* Bi2Sr4Te [I-42d, No. 122], (1 0 0) surface plane: r2SCAN ionisation energy 3.76 eV
* Ca2Sr3As2Te2 [R-3m, No. 166], neutral Te monovacancy, tellurium chemical potential at its upper limit: r2SCAN+rVV10 defect formation enthalpy ΔHf 4.66 eV
* ordered Ga0.5Al0.5BO3 [C2/c, No. 15]: r2SCAN ρ 4.30 g cm⁻³, decomposition energy ΔEd (compound minus competing phases) 74 meV/atom, cohesive energy of the solid 6.13 eV atom⁻¹
* ordered Cd0.5Zn0.5SiP2 [I-4, No. 82]: DD-RSH-CAM with spin-orbit coupling offset of the lowest direct gap above the band gap calculated with DD-RSH-CAM 0.00 eV
* AuNa [P213, No. 198]: r2SCAN ρ 8.56 g cm⁻³, decomposition energy ΔEd (compound minus competing phases) 119 meV/atom, cohesive energy of the solid 2.48 eV atom⁻¹, density of states at the Fermi level 0.13 per eV per atom
* KPO3 [P213, No. 198]: r2SCAN formation enthalpy -2.42 eV atom⁻¹; vs experimental value: KPO3 (monoclinic, P21/c): formation enthalpy = -1246 kJ/mol
* Ni7PtSi8 [P-1]: r2SCAN formation enthalpy -0.50 eV atom⁻¹
* TlSe2 [I4/mcm, No. 140], (2 1 3) surface plane: r2SCAN vacuum work function 5.00 eV